Simulation summary

- fluorinated m-HfO2(-111) at a coverage of 18.3 F atoms nm⁻², surface Hf atom (bonded to 4 F and 4 O; 2.2 Å below the adsorbate-free surface's top heavy atom) beside intact adsorbed BuSH, at a coverage of 0.76/nm²: r²SCAN on r²SCAN+rVV10 geometries (remark: the surface is metastable, as it has a lower form; a bond of the surface opens) atoms-in-molecules (AIM) charge on Hf in the ground state 2.73 e, Hf Bader charge (core-hole state, incl. hole charge) 2.92 e